DFT results

| Formula | Space group | Functional | Mean electron effective mass [m_e] |
|---|---|---|---|
| MgCdZn6O8 | Cm | PBE | 0.15 |